DFT results

HSE06 on r2SCAN geometries gives an O atom (bonded to 4 Zn; 3.11 Å from the defect) at interstitial H (charge -1; as H on metal; nearest metals Zn at 1.6 Å, In at 2.2 Å, Zn at 2.4 Å, Zn at 3.1 Å and In at 3.3 Å) in a-InZnO (In:Zn = 1:2) (remark: such values missed their lab check; a learned potential made the glass; usually not the lowest form at this charge) a ¹⁷O C_Q of 2.78 MHz.

LAK on r2SCAN geometries predicts that an O atom (bonded to 1 In, 1 Ga and 2 Zn at 1.93 to 2.30 Å) in amorphous In-Ga-Zn-O (In:Ga:Zn = 2:1:3) (sample 5, generated by quenching, no defect introduced) (remark: such values missed their lab check; a learned potential made the glass) has a ¹⁷O C_Q of -1.87 MHz.

HSE06 on r2SCAN geometries gives an O atom (bonded to 2 In and 2 Ga; 2.96 Å from the defect) at an O vacancy holding one H (charge +1; as H on metal; the missing O was bonded to 1 In, 1 Ga and 1 Zn; nearest metals Ga at 1.7 Å, In at 2.0 Å, Zn at 3.2 Å, Ga at 3.2 Å and In at 3.7 Å) in amorphous In-Ga-Zn-O (In:Ga:Zn = 3:2:1) (remark: such values missed their lab check; a learned potential made the glass; includes a lasting rearrangement of the glass) a ¹⁷O C_Q of -3.17 MHz.

LAK on r2SCAN geometries predicts that an O atom (bonded to 2 Ga and 1 Zn; 3.19 Å from the defect) at interstitial H (charge -1; as H on metal; nearest metals Zn at 1.7 Å, Ga at 1.7 Å, Ga at 3.2 Å, Ga at 3.3 Å and Ga at 3.4 Å) in amorphous Ga-Zn oxide (Ga:Zn = 2:1) (remark: such values missed their lab check; a learned potential made the glass; usually not the lowest form at this charge; includes a lasting rearrangement of the glass) has a ¹⁷O C_Q of -4.11 MHz.

HSE06 on r2SCAN geometries predicts that an O atom (bonded to 2 Ga and 1 Zn; 2.67 Å from the defect) at an O vacancy with one H 2.2 Å away (charge -1; as H on metal; the missing O was bonded to 2 Ga and 1 Zn; the metals nearest to the vacant site are Ga at 1.6 Å, Ga at 1.6 Å, Zn at 2.1 Å, Ga at 3.2 Å and Zn at 3.4 Å) in amorphous InGaZnO4 generated with a cooling rate of 3 K/ps (remark: such values missed their lab check; a learned potential made the glass; metals trap two of the electrons, and in HSE06 such forms are almost never as stable as charge +1) has a ¹⁷O C_Q of 5.31 MHz.

HSE06 on r2SCAN geometries gives an O atom (bonded to 1 In and 2 Ga; 3.69 Å from the defect) at an O vacancy (charge 0; the missing O was bonded to 2 In and 1 Ga; nearest metals Ga at 1.6 Å, In at 2.0 Å, In at 2.6 Å, In at 3.1 Å and In at 3.4 Å) in a-InGaO (In:Ga = 2:1) (remark: such values missed their lab check; a learned potential made the glass) a ¹⁷O C_Q of -3.74 MHz.

HSE06 on r2SCAN geometries gives an O atom (bonded to 3 In and 1 Zn; 3.76 Å from the defect) at interstitial H (charge -1; as H on metal; nearest metals In at 1.8 Å, In at 3.1 Å, In at 3.4 Å, In at 3.5 Å and In at 3.5 Å) in amorphous In-Ga-Zn oxide (In:Ga:Zn = 4:1:1) (remark: such values missed their lab check; a learned potential made the glass; usually not the lowest form at this charge) a ¹⁷O C_Q of -2.97 MHz.

HSE06 on r2SCAN geometries gives an O atom (bonded to 2 Ga and 1 Zn; 3.18 Å from the defect) at an O vacancy (charge 0; the missing O was bonded to 1 Ga and 2 Zn; nearest metals Ga at 1.4 Å, Zn at 1.5 Å, Zn at 1.8 Å, Ga at 3.3 Å and Ga at 3.4 Å) in a-GaZnO (Ga:Zn = 1:1) (remark: such values missed their lab check; a learned potential made the glass) a ¹⁷O C_Q of 4.33 MHz.

r2SCAN with semicore states gives an O atom (bonded to 2 Ga and 1 Zn at 1.82 to 1.94 Å) in a-GaZnO (Ga:Zn = 5:1) (sample 3, generated by quenching, no defect introduced) (remark: such values missed their lab check; a learned potential made the glass) a ¹⁷O C_Q of 5.37 MHz.

r2SCAN with semicore states predicts that an O atom (bonded to 2 In and 1 Ga at 1.82 to 2.15 Å) in amorphous In-Ga oxide (In:Ga = 1:2) (defect-free, quenched sample 6) (remark: such values missed their lab check; a learned potential made the glass) has a ¹⁷O C_Q of 5.22 MHz.

r2SCAN predicts that an O atom (bonded to 1 In and 2 Ga; 3.97 Å from the defect) at interstitial H (charge -1; as a hydroxyl; nearest metals Ga at 2.6 Å, Ga at 2.7 Å, Ga at 2.8 Å, Ga at 2.9 Å and Ga at 3.0 Å) in amorphous In-Ga oxide (In:Ga = 1:5) (remark: such values missed their lab check; a learned potential made the glass; metals trap two of the electrons, and in HSE06 such forms are almost never as stable as charge +1; includes a lasting rearrangement of the glass) has a ¹⁷O C_Q of 6.39 MHz and a η_Q of 0.26.

LAK on r2SCAN geometries gives an O atom (bonded to 3 Ga at 1.86 to 2.10 Å) in amorphous In-Ga-Zn-O (In:Ga:Zn = 2:3:1) (sample 4, generated by quenching, no defect introduced) (remark: such values missed their lab check; a learned potential made the glass; the sign means little, as η is near 1) a ¹⁷O C_Q of 3.62 MHz.

LAK on r2SCAN geometries predicts that an O atom (bonded to 3 In and 1 Zn; 2.57 Å from the defect) at an O vacancy holding two H (charge 0; as two H on metals; the missing O was bonded to 4 In; nearest metals In at 2.1 Å, In at 2.2 Å, In at 2.4 Å, In at 2.6 Å and In at 3.8 Å) in amorphous In-Ga-Zn-O (In:Ga:Zn = 3:1:1) (remark: such values missed their lab check; a learned potential made the glass; the structure isn't a minimum in HSE06) has a ¹⁷O C_Q of 2.00 MHz.

r2SCAN with semicore states gives an O atom (bonded to 1 In and 2 Ga at 1.85 to 2.11 Å) (the higher in coupling of 2 such) in amorphous In-Ga-Zn-O (In:Ga:Zn = 1:4:1) (sample 7, generated by quenching, no defect introduced) (remark: such values missed their lab check; a learned potential made the glass) a ¹⁷O C_Q of 5.60 MHz.

LAK on r2SCAN geometries gives an O atom (bonded to 1 In and 3 Zn at 1.94 to 2.36 Å) in amorphous In-Ga-Zn-O (In:Ga:Zn = 1:3:6) (sample 8, generated by quenching, no defect introduced) (remark: such values missed their lab check; a learned potential made the glass) a ¹⁷O C_Q of -2.56 MHz.

LAK on r2SCAN geometries predicts that an O atom (bonded to 4 Zn at 1.88 to 2.05 Å) in a-GaZnO (Ga:Zn = 1:5) (sample 5, generated by quenching, no defect introduced) (remark: such values missed their lab check; a learned potential made the glass) has a ¹⁷O C_Q of 2.68 MHz.

HSE06 on r2SCAN geometries gives an O atom (bonded to 1 Ga and 2 Zn; 2.97 Å from the defect) at interstitial H (charge -1; as H on metal; nearest metals Zn at 1.6 Å, Zn at 1.6 Å, Ga at 3.0 Å, Zn at 3.5 Å and Zn at 3.6 Å) in a-GaZnO (Ga:Zn = 1:2) (remark: such values missed their lab check; a learned potential made the glass; usually not the lowest form at this charge; includes a lasting rearrangement of the glass) a ¹⁷O C_Q of 4.52 MHz.

r2SCAN predicts that an O atom (bonded to 1 In and 2 Zn; to 1 In and 3 Zn without the defect; 3.37 Å from the defect) at an O vacancy (charge +2; the missing O was bonded to 3 In and 1 Zn; nearest metals In at 2.3 Å, In at 2.4 Å, In at 2.7 Å, Zn at 2.8 Å and Zn at 3.2 Å) in a-InZnO (In:Zn = 1:5) (remark: such values missed their lab check; a learned potential made the glass) has a ¹⁷O C_Q of 3.02 MHz and a η_Q of 0.50.

LAK on r2SCAN geometries gives an O atom (bonded to 4 In at 2.05 to 2.30 Å) in a-InZnO (In:Zn = 2:1) (sample 3, generated by quenching, no defect introduced) (remark: such values missed their lab check; a learned potential made the glass) a ¹⁷O C_Q of -3.71 MHz.

r2SCAN gives an O atom (bonded to 2 In and 1 Ga; 3.36 Å from the defect) at an O vacancy (charge 0; the missing O was bonded to 3 In and 1 Zn; nearest metals Zn at 1.7 Å, In at 2.0 Å, In at 2.2 Å, In at 2.8 Å and Zn at 3.0 Å) in amorphous In-Ga-Zn oxide (In:Ga:Zn = 5:1:3) (remark: such values missed their lab check; a learned potential made the glass; it may ionize in a larger cell) a ¹⁷O C_Q of 6.01 MHz and a η_Q of 0.37.

HSE06 on r2SCAN geometries predicts that an O atom (bonded to 4 Zn; 3.84 Å from the defect) at an O vacancy with one H 2.4 Å away (charge -1; as H on metal; the missing O was bonded to 1 In and 3 Zn; the metals nearest to the vacant site are In at 1.7 Å, Zn at 1.8 Å, Zn at 2.0 Å, Zn at 2.3 Å and In at 3.3 Å) in a-InZnO (In:Zn = 1:3) (remark: such values missed their lab check; a learned potential made the glass; it may ionize in a larger cell; metals trap two of the electrons, and in HSE06 such forms are almost never as stable as charge +1) has a ¹⁷O C_Q of 3.85 MHz.

HSE06 on r2SCAN geometries predicts that an O atom (bonded to 1 In and 2 Ga; 2.84 Å from the defect) at an O vacancy (charge 0; the missing O was bonded to 2 Ga and 1 Zn; nearest metals Ga at 1.6 Å, Ga at 1.9 Å, Zn at 2.6 Å, Ga at 3.0 Å and Ga at 3.1 Å) in amorphous In-Ga-Zn-O (In:Ga:Zn = 1:2:1) (remark: such values missed their lab check; a learned potential made the glass) has a ¹⁷O C_Q of 6.03 MHz.

LAK on r2SCAN geometries predicts that an O atom (bonded to 2 In and 1 Zn; 3.98 Å from the defect) at interstitial H (charge -1; as H on metal; nearest metals In at 1.9 Å, In at 2.0 Å, In at 2.9 Å, Zn at 3.1 Å and Zn at 3.4 Å) in a-InZnO (In:Zn = 5:1) (remark: such values missed their lab check; a learned potential made the glass; usually not the lowest form at this charge) has a ¹⁷O C_Q of 2.68 MHz.

LAK on r2SCAN geometries predicts that an O atom (neighbours Ga at 1.81 Å (which has 4 O), Ga at 1.92 Å (5 O), In at 2.22 Å (5 O); 3.31 Å from the defect) at an O vacancy holding one H (charge -1; as H on metal; the missing O was bonded to 3 In and 1 Ga; nearest metals Ga at 1.5 Å, In at 2.4 Å, In at 2.4 Å, In at 2.5 Å and Ga at 3.6 Å) in amorphous In-Ga oxide (In:Ga = 1:1) (remark: such values missed their lab check; a learned potential made the glass; it may ionize in a larger cell; metals trap two of the electrons, and in HSE06 such forms are almost never as stable as charge +1; the sign means little, as η is near 1) has a ¹⁷O C_Q of -5.17 MHz and a η_Q of 0.98.